Computed values

Crystal	Space group	System	Method	Result
monoclinic GaAl2BN4	Pm	-	r²SCAN	effective mass of electrons 0.32 m_e
In3Al2GaSe6	-	isolated sheet, biaxial strain ε∥ = +1.5%	PBE0@PBE	computed electronic band gap 3.12 eV